compound  space group  method  result  measured
ScSbO4  P21/c  r2SCAN meta-GGA  volume per atom 11.8 Å3/atom  -
CoPd3  P63/mmc  r2SCAN meta-GGA  largest atom-resolved magnetic moment 2.35 μB; spontaneous magnetization 0.65 T; absolute spin polarisation at the Fermi level 73 %; energy of the lowest non-ferromagnetic order relative to the ferromagnetic state 30 meV per magnetic atom  CoPd3 (phase not stated): saturation moment per atom = 0.84 μB; CoPd3 (phase not stated): ordered moment = 2 μB (for Co, neutron diffraction)